Compound & Case & Theory & Remark & Result \\
\hline
a-SiC:H (42 at.% H, Si₄₀C₄₄H₆₀) & one Ar atom, in a ring of 12 Si and 12 C atoms at the bottleneck of a single cell, with a closest contact of 2.23 Å (Ar–H), centered 1.4 Å from the nearest atom in the unperturbed amorphous structure & r²SCAN+rVV10 & the glass is a bond-switching model & length of the hop over the barrier 4.4 Å; largest net move of an atom of the glass in the hop over the barrier 0.6 Å; barrier of that single hop from its shallower side (at coarser settings) 1.29 eV; barrier of that single hop from its deeper side (at coarser settings) 2.04 eV \\
In-Ga-Zn oxide (amorphous, 1:3:2 metal atomic ratio) & Zn atom (bonded to 4 O; to 5 O without the defect; 2.92 Å from the defect) at interstitial H (charge -1; as H on metal; nearest metals Ga at 1.6 Å, Ga at 2.4 Å, Zn at 2.4 Å, Ga at 2.8 Å and Zn at 2.9 Å) & HSE06 on r²SCAN geometries & such values missed their lab check; a learned potential made the glass; usually not the lowest form at this charge; includes a lasting rearrangement of the glass & quadrupole coupling C_Q of ⁶⁷Zn 31.5 MHz \\
gas-phase reaction Al(CH3)I2 → AlI + CH3I & - & CCSD(T)//PBE0-D3(BJ) & the same calculation in ωB97M-V missed its lab check on main-group barriers & activation enthalpy at 298 K (one step) 384.1 kJ/mol \\
reaction 3 Ir(EtCp)(cod)(g) + 5 SiH3CH3(g) → Ir3Si5(s) + 3 cyclo[C(CHCH3)CHCHCHCH](g) + 3 CHCCCH(g) + 17/2 C2H2(g) + 23 H2(g) & cod: 1,5-cyclooctadiene & ωB97M(2) with measured sublimation enthalpies and rev-vdW-DF2's formation energy of the solid & the same calculation in ωB97M-V missed its lab check & reaction enthalpy at 298 K 36.44 eV \\
gas-phase dissociative electron attachment e⁻ + Si(NMe2)3(OiPr) → Si(NMe2)2(OiPr) + NMe2⁻ & - & B2GP-PLYP-D3(BJ)//ωB97X-D3(BJ) & not checked against measurements & thermochemical threshold energy at 0 K 3.81 eV \\
AlCl3 adsorbed on hydroxylated bixbyite Y2O3(111), with 3.1 bridging OH per nm² & coverage 0.52 per nm², intact & RPBE-D3//r²SCAN+rVV10 & not checked against measurements & adsorption energy (against half a free Al2Cl6 molecule) -3.00 eV \\
Cu2O(100) with 5.6 bridging OH per nm² (a model of copper's native oxide) & tetrakis(dimethylamido)hafnium adsorbed on a full inhibitor layer of ethanol (bound by EtOH + OH* → C2H5O* + H2O; 5.6 per nm²), 1.43 nm² cell & transition-state theory on HSE06-D3(BJ)//r²SCAN+rVV10 & not checked against measurements; with estimated vibrations & log10 of the rate constant of molecular desorption in s⁻¹ (150 °C) 12.7 \\
bare Mo(110) slab & reaction [C4H7O]* + Ru(EtCp)2 → EtCp* + [C4H7O]Ru(EtCp)* (Ru(EtCp)2 = bis(ethylcyclopentadienyl)ruthenium) at a full inhibitor layer of butanal (bound by butanal → C4H7O* + ½ H2; 5.9 per nm²), in-plane cell area 1.54 nm², pressure of the gas 10 Pa & transition-state theory on r²SCAN+rVV10 & not checked against measurements; from a constrained structure, not a true saddle; the final products' energy is unknown; with estimated vibrations & log10 of the net rate per site in s⁻¹, ignoring competing reactions (150 °C) -94.1; log10 of the net rate per site in s⁻¹, ignoring competing reactions (250 °C) -76.4; log10 of the net rate per site in s⁻¹, ignoring competing reactions (350 °C) -64.4 \\